First-principles data

Formula	Space group	System	Functional	Remark	Defect formation energy [eV]
BaTa₃O₆	Cm	neutral Ta vacancy defect, pure-element reservoirs, 30-atom supercell	PBE	doubtful: it includes the strain energy of another functional's geometry	-0.29
Ti₂InC	P6₃/mmc	neutral C self-interstitial, pure-element reservoirs, 32-atom supercell	PET-OMAD-S (machine-learned potential)	-	2.35
4H-silicon carbide	-	neutral C-on-Si antisite (site 1 of 2), supercell size: 32 atoms, chemical potential limit: C-rich	PBE	-	3.26
VSe₂ (vanadium diselenide)	P3̄m1	neutral B in an interstitial position, +1.5% biaxial (0001) strain, 24-atom supercell, V-rich conditions	PBE+D3(BJ)	-	1.00
Mg₂CdZnTe₄	P1	neutral Mg-on-Zn antisite (site 2 of 2), pure-element reservoirs, 32-atom supercell	r2SCAN	doubtful: it includes the strain energy of another functional's geometry	-1.16
HfNbCN	P6̄m2	neutral N self-interstitial, pure-element reservoirs, 32-atom supercell	PET-OMat-S (machine-learned potential)	-	2.73
TaNbN₂	Cm	neutral Nb vacancy defect (site 1 of 2), pure-element reservoirs, 24-atom supercell	PET-OMAD-S (machine-learned potential)	-	2.61
NbWO₄	Cmmm	neutral W vacancy defect, pure-element reservoirs, 24-atom supercell	PET-OMAD-S (machine-learned potential)	-	1.14
Ca₃Ag₃PAs₂	P3	neutral As vacancy defect (next to 3 Ag and 6 Ca), pure-element reservoirs, 27-atom supercell	PBE+D3	doubtful: it includes the strain energy of another functional's geometry	3.53
Mo₂SSeTe₂	P3m1	neutral Se-on-Te antisite (site 2 of 2), pure-element reservoirs, 24-atom supercell	LAK	doubtful: it includes the strain energy of another functional's geometry	-1.02
C (carbon)	R3̄m	neutral C self-interstitial, pure-element reservoirs, 36-atom supercell	LDA	-	8.56
HfTiN₂	P4/mmm	neutral N vacancy defect (next to 4 Hf and 2 Ti), pure-element reservoirs, 32-atom supercell	r2SCAN	doubtful: it includes the strain energy of another functional's geometry	3.82
Zr2GeSiO8	I-4	neutral Zr vacancy (site 2 of 2), 24-atom cell, from the pure elements	SevenNet-0 (machine-learned potential)	-	15.99
GeSi₅	P1̄	neutral Si vacancy defect (site 5 of 5), supercell size: 24 atoms, chemical potential limit: Si-rich	PBE+rVV10L	doubtful: it includes the strain energy of another functional's geometry	2.92
Cr3Si-type Mo₃Al	-	neutral Al vacancy defect, supercell size: 32 atoms, chemical potential limit: Al-rich	PBE	-	3.68
SrSn2As2	R-3m	neutral As vacancy, under +1.6% of biaxial strain in the (0001) plane, 35-atom cell, from the pure elements	PBE	doubtful: it includes the strain energy of another functional's geometry	1.96
ZrSnSe₄	P3̄m1	neutral Se vacancy defect (site 1 of 4), pure-element reservoirs, 36-atom supercell	PBE+D3(BJ)	-	1.29
Au₃Ag₅	P6̄m2	neutral Ag vacancy defect (site 2 of 3), supercell size: 24 atoms, chemical potential limit: Ag-rich	PBE	doubtful	0.63
rocksalt lead(II) telluride	Fm3̄m	neutral Pb vacancy defect, supercell size: 32 atoms, chemical potential limit: Te-rich	PBEsol	doubtful	1.38
HfTiSi3Ge	Cm	neutral Ti vacancy (site 2 of 2), 24-atom cell, from the pure elements	PBEsol	-	2.94
BiSbSe₂Te	-	neutral Se vacancy defect (next to 2 Bi and 1 Sb) in a sheet, pure-element reservoirs, 20-atom supercell	MACE-MPA-0 (machine-learned potential)	-	1.36
Pt₃TeS₃Se₂	Cm	neutral Se-on-S antisite (site 1 of 3), pure-element reservoirs, 27-atom supercell	PBE+D3(BJ)	-	0.08
PbCdSSe	R3m	neutral S vacancy defect, pure-element reservoirs, 28-atom supercell	rev-vdW-DF2	-	2.57
CdInAlO₄	R3m	neutral In-on-Cd antisite, pure-element reservoirs, 28-atom supercell	MS2	doubtful: it includes the strain energy of another functional's geometry	-0.65